Simulation summary

We ran r²SCAN on orthorhombic ScZrZn₆ (Amm2) and found that its states at the Fermi level is 0.35 per eV per atom.
We ran r2SCAN+U on orthorhombic FeIn₂TeO₈ (Cmmm) and found that its states at the Fermi level is 0.11 per eV per atom.